| formula | symmetry | theory | remark | formation energy [eV per atom] |
|---|---|---|---|---|
| In7N2P5 | Cm, No. 8 | PBEsol | doubtful: it includes the strain energy of another functional's geometry | -0.04 |
| NbTiO4 | Cm, No. 8 | r2SCAN | - | -3.00 |
| GaBAs2 | Pmn2_1, No. 31 | PBEsol+D3(BJ) | - | -0.03 |
| In4Ga2As3P3 | P1, No. 1 | LDA | - | -0.25 |
| TaNb5N6 | P-6m2, No. 187 | PBEsol | - | -1.37 |
| Mg3Zn2CdTe6 | Cm, No. 8 | PET-OMat-S (machine-learned potential) | - | -0.67 |
| Cu12Sn2SiGe | Fmm2 | AM05 | - | -0.05 |
| zinc-blende SiGe | F-43m, No. 216 | PBEsol | - | 0.02 |
| D1a WNi4 | - | PBE | - | -0.11 |
| InAl3Ga2As6 | P3m1, No. 156 | PBEsol | - | -0.33 |
| Al4Ga2NP2As3 | Cm, No. 8 | r2SCAN | - | -0.55 |
| BeGa2Ti3 | P-3m1 | PBEsol | - | -0.28 |